Calculated properties

formula	space group	case	method	migration energy barrier [eV]
Ta	Im$\bar{3}$m	interstitial N (N$_{i}$) diffusion, path: the lowest for long-range travel	DFT (PBEsol)	1.55